Simulation summary

DFT-HSE06 gives Sn₅SSe₃Te (#107) (+1% uniaxial deformation along [001]) a unit-cell parameter a of 4.274 Å, a length of lattice vector c of 31.00 Å, a mass per unit volume of 5.809 g/cm3, a mean nearest-neighbour (NN) spacing of 2.826 Å, a shortest center-to-vertex distance in the Te coordination polyhedron of 3.054 Å and a d_max from Te to its first coordination shell of 3.392 Å. DFT-r2SCAN predicts that InGa₆Sb₅As₂ (#160) ((0001) biaxial strain, ε = -1.5%) has a unit-cell parameter a of 4.228 Å, a length of lattice vector c of 74.07 Å, a mass per unit volume of 5.612 g/cm3, a mean nearest-neighbour (NN) spacing of 2.563 Å, a shortest center-to-vertex distance in the In coordination polyhedron of 2.616 Å and a d_max from In to its first coordination shell of 2.828 Å.